[HSE06 hybrid DFT] monoclinic ZrHfO4 (Pc, no. 7), W(Hf)–V(Zr) pair, ordered alloy, ground-state structure in each charge state (remark: not checked against measurements): change in charged-state formation energy at EF = VBM, q = -2, hydrostatic ΔV/V = -1.5% = 102 meV, change in charged-state formation energy at EF = VBM, q = -2, hydrostatic ΔV/V = +1.5% = -157 meV, ΔE_form (-2% biaxial strain, (001) plane, q = -2, EF at VBM) = -44 meV, ΔE_form (+2% biaxial strain, (001) plane, q = -2, EF at VBM) = -339 meV, change in defect formation energy at -1% strain under uniaxial stress along [100], charge state -2, Fermi level at the VBM = 20 meV, change in defect formation energy at +1% strain under uniaxial stress along [100], charge state -2, Fermi level at the VBM = -66 meV
[RPBE//r²SCAN+rVV10] clean (110) surface of tungsten, reaction C5H7O2* + NH3 → Hacac + NH2* at a full inhibitor layer of acetylacetone (enol) (bound by Hacac → C5H7O2* + ½ H2; 2.7 per nm²), 1.48 nm² supercell (remark: r2SCAN+rVV10 missed its lab check on layers' densities and losses): activation barrier relative to the adsorbed state = 0.90 eV, transition-state energy relative to the separated reactants = 1.30 eV, reaction energy to the adsorbed products, relative to the separated reactants = 0.94 eV, reaction energy from the separated reactants to the separated products = -0.11 eV, energy of desorption of the volatile product = -1.05 eV
[HSE06-D3(BJ)//r²SCAN+rVV10] OH-terminated a-MoO3 (4.1 OH/nm²) as a model for molybdenum native oxide, dichlorobis(cyclopentadienyl)hafnium adsorbed, 1.46 nm² supercell (remark: not checked against measurements; one patch of a glass that a learned potential made): adsorption energy for molecular (undissociated) adsorption, negative if favorable = -0.74 eV
[PBE0-D3(BJ)//ωB97X-D3(BJ)] dissociative ionization of gaseous C2F5I into C2F5 + I⁺ + 2 e⁻ by electron impact, parent molecule: pentafluoroiodoethane: thermodynamic threshold energy at 0 K = 12.50 eV
[harmonic transition-state theory on r²SCAN+rVV10//rev-vdW-DF2] surface reaction HCOOH_ads → HCOO_ads + H_ads on Rh(111) with 4.0 × 10¹⁴ cm⁻² of preadsorbed CH3C, surface cell area 1.01 nm² (remark: the same calculation in rev-vdW-DF2 missed its lab check on clean surfaces' barriers; any barrier to entering the layer is left out; the slab's lower magnetic state isn't used): log10 of the probability of reaction per impinging gas molecule at 300 °C, provided the layer does not block it = 0.0
[ωB97M-V//ωB97X-D3(BJ)] gas-phase dissociation Mg(vinyl)Cl → Mg(vinyl) + Cl (remark: not checked against measurements): bond strength (BDE, 0 K) = 4.95 eV
[r2SCAN meta-GGA] host Si-O bond close to the interface of an amorphous SiO2 film on amorphous InGaZnO4, 0.1 Å into the amorphous InGaZnO4 from interface 2, total charge 0, reaction: Si-O + HF → Si-F + H-O (remark: one path at one site in one model; may include a change elsewhere in the stack; only H's modes are counted, with one too many at the saddle; not checked against measurements): vibrational zero-point term in the forward activation barrier for ¹H = -0.001 eV, zero-point correction to the forward migration or reaction barrier for ²H = 0.000 eV, zero-point shift of the backward barrier, protium = -0.027 eV, ZPE correction to the reverse activation energy (D) = -0.019 eV, zero-point energy of the products minus that of the reactants, with hydrogen = 0.027 eV, ZPE(final state) − ZPE(initial state), D isotope = 0.019 eV
[ωB97X-D3(BJ)] gaseous RhCp(PMe3)⁺, doublet, cation of: (cyclopentadienyl)(trimethylphosphine)rhodium: shortest distance from the central rhodium atom to a ligand carbon atom = 2.127 Å, longest center-to-ligand Rh–C distance = 2.261 Å, internuclear separation R(Rh–P) = 2.290 Å, cyclopentadienyl–rhodium–phosphorus angle = 131 °
[ωB97M-V//r²SCAN+rVV10] Ti(NMe2)4 adsorbed on AlN(0001), with NH2 on three in four of the top Al atoms and NH3 on the rest, molecularly adsorbed at 1.00 per nm² (remark: not checked against measurements; the slab has an unscreened polarization field): adsorption energy, negative when adsorption is favourable = -0.80 eV
[transition-state theory on optB88-vdW//r²SCAN+rVV10] bare Ru(0001), reaction [C4H7O]* + Hf(OtBu)4 → OtBu* + [C4H7O]Hf(OtBu)3* (Hf(OtBu)4 = tetrakis(tert-butoxo)hafnium) at a full inhibitor layer of butanal (bound by butanal → C4H7O* + ½ H2; 3.8 per nm²), less one molecule per cell,, 1.57 nm² cell, gas at 10 Pa (remark: not checked against measurements; with estimated vibrations): log10 of the net turnover frequency in s⁻¹ at 150 °C, neglecting competing reactions = -17.9, log10 of the net turnover frequency in s⁻¹ at 250 °C, neglecting competing reactions = -14.9, log10 of the net turnover frequency in s⁻¹ at 350 °C, neglecting competing reactions = -13.3
[ωB97M-V/C-PCM//B3LYP-D4] aqueous-phase silicon–nitrogen bond hydrolysis assisted by H2SO4 in silicon nitride modeled as the Si(OH)3-N(SiH3)2 cluster, 3 additional explicit water molecules, 1 M preassociated etchant, associative pathway (remark: this method missed its lab check): relative free energy of the product complex (PC) at 25 °C, with the sum of the isolated reactants set to zero = 0.5 kJ mol⁻¹
[r2SCAN meta-GGA] Ca-doped tetragonal (P42/nmc) ZrO2 with Ca on 6.25% of cation sites and compensating vacancies on 3.12% of O sites, fully relaxed Zr30Ca2O62 supercell, one special quasi-random structure (remark: not checked against measurements): minimum pseudocubic lattice parameter = 5.120 Å, intermediate pseudocubic lattice parameter = 5.124 Å, length of the longest pseudocubic cell edge = 5.193 Å
[r²SCAN with semicore states] amorphous InGaZnO4 of low density (5.24 g/cm³), Zn atom (bonded to 4 O at 1.94 to 2.00 Å), defect-free, quenched sample 5 (remark: such values missed their lab check; a learned potential made the glass): ⁶⁷Zn C_Q = -10.5 MHz
[r²SCAN+rVV10] alpha-AlF3 (01-12), 6-fold coordinated site, ligand transfer F* + HCl → Cl* + HF, which hands Cl to a top Al atom (originally bonded to 6 F), 1.92 nm² surface cell (remark: the saddle may be that of another motion): r(Cl-Al) at the TS, bond formed = 3.53 Å, r(H-F) at the TS, bond formed = 2.63 Å, interatomic H-Cl distance in the activated complex (bond cleaved by the reaction) = 1.28 Å, interatomic F-Al distance in the activated complex (bond cleaved by the reaction) = 1.89 Å, lower bound on the imaginary-mode wavenumber of the transition state = 21 cm-1
[scalar-relativistic ωB97M-V] two-atom system of uncharged Fe and La in free space, head-on impact, CM-frame energies, lowest electronic state obtained (remark: not checked against measurements): minimum internuclear distance at a collision energy of 1000 eV = 0.623 Å, minimum internuclear distance at a collision energy of 3000 eV = 0.4487 Å
[RPBE on r²SCAN geometries] orthorhombic NiGe (Pnma, no. 62), slip on (001) with slip vector [010], interplanar spacing at the slip plane 1.00 Å, lattice parameters b < a < c (remark: not checked against measurements): unstable stacking energy, atoms relaxed laterally as well as along the fault normal = 988 mJ/m²
[PBEsol ΔSCF on r²SCAN+rVV10 geometries] hydroxylated wurtzite ZnO(0001), with 5.6 bridging OH per nm², surface Zn atom (bonded to 3 O, and to Cl of the adsorbate; 1.3 Å below the adsorbate-free surface's top heavy atom) beside reacted SiCl4 (split into Cl3Si (on O) and Cl (on Zn)), coverage 0.92 per nm² (remark: its lab check passed, but had no case like this; the slab has an unscreened polarization field; the slab's own field lowers the top's lines by roughly 0.2 eV against the substrate's; other products may be lower): Zn 2p3/2 CLS relative to the substrate component = 0.02 eV
[r2SCAN meta-GGA] O_i in a-In-Ga-Zn-O (In:Ga:Zn = 1:1:2), charge -1, with O bonded to Ga at 2.00 Å, Zn at 2.05 Å, In at 2.26 Å (remark: a learned potential made the glass): q_Bader of that O = -1.08 e
[HSE06 hybrid DFT] α-quartz SiO2, Hf(Si)–H(i) pair, charge 0, spin 1/2, about C1 symmetry, nucleus: Hf with 4 O at 1.91 to 1.93 Å and 1 H at 2.34 Å, part of the defect, 2.34 Å from the atom with the most spin (remark: this charge is never the stable one): local spin population from Voronoi analysis = 0.009 electrons, integrated p spin density inside the atomic PAW sphere = 0.002 electrons, Nd↑ − Nd↓ in the atom's PAW sphere = 0.002 electrons
[r²SCAN+rVV10] non-crystalline Al2O3 with 7.2 surface OH groups per square nanometer, reaction O-H* + RuCpEt(CO)2 → O-RuEt(CO)2* + CpH (RuCpEt(CO)2 = dicarbonyl(cyclopentadienyl)(ethyl)ruthenium), 1.11 nm² supercell (remark: this method missed its lab check on barriers; a higher saddle may lie on the way; one patch of a glass that a learned potential made; the slab has a lower form): transition-state energy relative to the separated reactants = 0.29 eV
[r2SCAN meta-GGA] N DB with three Ga back bonds near the SiO2/Al0.25Ga0.75N interfaces on the polar faces, depth 1.1 Å in the Al0.25Ga0.75N, N-polar (000-1) face against SiO2, interface 2 (remark: one site in one model; one charge is only metastable; the defect moves or rebonds away from this site; not converged with the cell's size; the same calculation in HSE06 failed its lab check on Si and SiC): (+1/0) charge transition level above the VBM of Al0.25Ga0.75N = -0.63 eV
[r²SCAN+rVV10] AlCl3 adsorbed on Ge(100)-(2×1), with one Cl on each dimer atom, coverage 0.78 per nm², intact: deformation energy of the surface = 0.36 eV, E_def(adsorbate) = 0.10 eV, interaction energy of adsorbate and substrate frozen in their adsorbed geometries = -1.29 eV, nonlocal vdW term of the adsorption energy = -0.53 eV, ZPE change on adsorption = 0.03 eV, ω_max of the adsorbate (harmonic) = 588 cm-1
[PBE0-D3(BJ)/SMD//B3LYP-D4 with 12 explicit outer waters] reaction [MoO2(OH)2(H2O)] + C6H8O7 ⇌ [MoO2(C6H7O7)(OH)] + 2 H2O in aqueous solution, ligand, in any protonation state: citrate (remark: not checked against measurements, and ωB97M-V/SMD's mean absolute error on binding constants is 1.8 log units): log K at 25 °C = 7.6
[DFT (PBEsol)] Si solute at the Cu(111)∥bcc-Ta(110) CSL interface, solute coverage 1 atom per 0.78 nm², 14:10 coincidence cell, 10.2° rotation, Ta strained 3.1% and -2.7% (remark: the same calculation in r2SCAN missed its lab check; an idealized interface, with no sites tried inside the Ta; the conductor would break within itself first): Rice-Wang ΔW_sep per solute, solute retained on the cleaved Cu surface (< 0 embrittling) = -0.04 eV